Computed values

orthorhombic Co₆FeMn₅ (#65) | MACE-MPA-0 (machine-learned potential) (remark: without LO-TO splitting) | highest phonon wavenumber at q = 0 (without LO–TO splitting): 266 cm⁻¹